First-principles data

| compound | system | theory | remark | result |
|---|---|---|---|---|
| indium gallium oxide (amorphous, 1 In per 5 Ga) | O atom (bonded to 4 Ga at 1.86 to 2.17 Å), defect-free, melt-quenched sample 1 | LAK on r2SCAN geometries | such values missed their lab check; a learned potential made the glass | NQCC C_Q for ¹⁷O -2.81 MHz |
| indium zinc oxide (amorphous, 1 In per 3 Zn) | O atom (bonded to 1 In and 3 Zn; 3.77 Å from the defect) at interstitial H (charge -1; as H on metal; nearest metals Zn at 1.6 Å, Zn at 1.9 Å, In at 2.9 Å, Zn at 3.0 Å and Zn at 3.0 Å) | r2SCAN meta-GGA | such values missed their lab check; a learned potential made the glass; usually not the lowest form at this charge | NQCC C_Q for ¹⁷O 2.09 MHz; asymmetry parameter η of the electric field gradient tensor 0.68 |
| amorphous In-Ga-Zn oxide (In:Ga:Zn = 1:3:6) | O atom (bonded to 2 In and 2 Zn; 2.76 Å from the defect) at an O vacancy holding one H (charge -1; as H on metal; the missing O was bonded to 1 In and 2 Zn; nearest metals Zn at 1.8 Å, In at 2.1 Å, Zn at 2.8 Å, Zn at 2.8 Å and Zn at 3.0 Å) | HSE06 on r2SCAN geometries | such values missed their lab check; a learned potential made the glass; it may ionize in a larger cell; metals trap two of the electrons, and in HSE06 such forms are almost never as stable as charge +1 | NQCC C_Q for ¹⁷O -2.35 MHz |
| amorphous In-Zn oxide (In:Zn = 5:1) | O atom (bonded to 2 In and 1 Zn; 3.96 Å from the defect) at interstitial H (charge +1; as a hydroxyl; nearest metals In at 2.5 Å, In at 2.6 Å, In at 2.7 Å, In at 2.9 Å and In at 3.0 Å) | r2SCAN meta-GGA | such values missed their lab check; a learned potential made the glass; the sign means little, as η is near 1 | NQCC C_Q for ¹⁷O 4.16 MHz; asymmetry parameter η of the electric field gradient tensor 0.98 |
| a-InGaZnO₄ at a low density of 5.24 g/cm³ | O atom (bonded to 2 In and 2 Zn; 3.75 Å from the defect) at an O vacancy (charge +2; the missing O was bonded to 1 In, 1 Ga and 1 Zn; nearest metals In at 2.6 Å, Zn at 2.9 Å and Zn at 3.4 Å) | HSE06 on r2SCAN geometries | such values missed their lab check; a learned potential made the glass; includes a lasting rearrangement of the glass | NQCC C_Q for ¹⁷O 3.40 MHz |
| amorphous In-Ga-Zn oxide (In:Ga:Zn = 2:1:1) | O atom (bonded to 2 In and 1 Ga; to 2 In, 1 Ga and 1 Zn without the defect; 3.08 Å from the defect) at interstitial H (charge -1; as a hydroxyl; nearest metals Ga at 2.4 Å, In at 2.7 Å, In at 2.9 Å, Zn at 2.9 Å and In at 3.1 Å) | HSE06 on r2SCAN geometries | such values missed their lab check; a learned potential made the glass; the structure isn't a minimum in HSE06; it may ionize in a larger cell; metals trap two of the electrons, and in HSE06 such forms are almost never as stable as charge +1; includes a lasting rearrangement of the glass | NQCC C_Q for ¹⁷O 4.71 MHz |
| In-Ga-Zn oxide (amorphous, 10:1:1 metal atomic ratio) | O atom (bonded to 3 In; 2.98 Å from the defect) at an O vacancy (charge +2; the missing O was bonded to 4 In; nearest metals In at 2.2 Å, In at 2.5 Å, In at 2.6 Å, In at 2.6 Å and In at 3.7 Å) | LAK on r2SCAN geometries | such values missed their lab check; a learned potential made the glass; the sign means little, as η is near 1 | NQCC C_Q for ¹⁷O -6.44 MHz |
| gallium zinc oxide (amorphous, 1 Ga per 5 Zn) | O atom (bonded to 1 Ga and 3 Zn; 3.14 Å from the defect) at an O vacancy (charge +2; the missing O was bonded to 4 Zn; nearest metals Zn at 2.1 Å, Zn at 2.3 Å, Zn at 2.3 Å, Zn at 2.4 Å and Zn at 2.9 Å) | HSE06 on r2SCAN geometries | such values missed their lab check; a learned potential made the glass | NQCC C_Q for ¹⁷O -2.23 MHz |
| In-Ga-Zn oxide (amorphous, 4:1:1 metal atomic ratio) | O atom (bonded to 3 In and 1 Ga at 1.84 to 2.48 Å), defect-free, melt-quenched sample 3 | r2SCAN meta-GGA | such values missed their lab check; a learned potential made the glass; the sign means little, as η is near 1 | NQCC C_Q for ¹⁷O 3.13 MHz; asymmetry parameter η of the electric field gradient tensor 0.98 |
| amorphous In2O3 | O atom (bonded to 4 In; 3.77 Å from the defect) at interstitial H (charge +1; as a hydroxyl; nearest metals In at 2.6 Å, In at 2.6 Å, In at 2.8 Å, In at 2.8 Å and In at 3.5 Å) | r2SCAN meta-GGA | such values missed their lab check; a learned potential made the glass | NQCC C_Q for ¹⁷O 2.34 MHz; asymmetry parameter η of the electric field gradient tensor 0.53 |
| In-Ga-Zn oxide (amorphous, 2:3:1 metal atomic ratio) | O atom (bonded to 3 In; 3.32 Å from the defect) at an O vacancy (charge 0; the missing O was bonded to 2 In, 1 Ga and 1 Zn; nearest metals Ga at 1.6 Å, In at 1.7 Å, Zn at 2.1 Å, In at 2.5 Å and In at 3.5 Å) | r2SCAN meta-GGA | such values missed their lab check; a learned potential made the glass | NQCC C_Q for ¹⁷O -4.81 MHz; asymmetry parameter η of the electric field gradient tensor 0.69 |
| gallium zinc oxide (amorphous, 1 Ga per 2 Zn) | O atom (bonded to 1 Ga and 3 Zn; 3.43 Å from the defect) at an O vacancy (charge 0; the missing O was bonded to 1 Ga and 2 Zn; nearest metals Ga at 1.5 Å, Zn at 1.6 Å, Zn at 2.0 Å, Ga at 3.1 Å and Zn at 3.6 Å) | HSE06 on r2SCAN geometries | such values missed their lab check; a learned potential made the glass | NQCC C_Q for ¹⁷O -1.86 MHz |
| indium gallium oxide (amorphous, 1 In per 1 Ga) | O atom (bonded to 3 In; 2.71 Å from the defect) at an O vacancy holding two H (charge 0; as two H on metals; the missing O was bonded to 2 In and 1 Ga; nearest metals Ga at 1.9 Å, In at 2.1 Å, In at 2.2 Å, Ga at 3.6 Å and In at 3.7 Å) | r2SCAN meta-GGA | such values missed their lab check; a learned potential made the glass | NQCC C_Q for ¹⁷O 4.50 MHz; asymmetry parameter η of the electric field gradient tensor 0.41 |
| In-Ga-Zn oxide (amorphous, 5:1:3 metal atomic ratio) | O atom (bonded to 3 In and 1 Zn at 2.07 to 2.21 Å), defect-free, melt-quenched sample 2 | HSE06 on r2SCAN geometries | such values missed their lab check; a learned potential made the glass | NQCC C_Q for ¹⁷O -2.80 MHz |
| In-Ga-Zn oxide (amorphous, 1:3:2 metal atomic ratio) | O atom (bonded to 1 In and 2 Zn; 2.91 Å from the defect) at interstitial H (charge -1; as H on metal; nearest metals Zn at 1.7 Å, Zn at 2.1 Å, Ga at 2.5 Å, In at 3.2 Å and Zn at 3.4 Å) | r2SCAN meta-GGA | such values missed their lab check; a learned potential made the glass; usually not the lowest form at this charge | NQCC C_Q for ¹⁷O 5.47 MHz; asymmetry parameter η of the electric field gradient tensor 0.49 |
| amorphous In-Ga-Zn oxide (In:Ga:Zn = 3:1:2) | O atom (bonded to 3 In; 3.76 Å from the defect) at interstitial H (charge -1; as a hydroxyl; nearest metals Ga at 2.4 Å, In at 2.6 Å, In at 2.7 Å, Zn at 3.3 Å and In at 3.6 Å) | LAK on r2SCAN geometries | such values missed their lab check; a learned potential made the glass; it may ionize in a larger cell; metals trap two of the electrons, and in HSE06 such forms are almost never as stable as charge +1 | NQCC C_Q for ¹⁷O 5.31 MHz |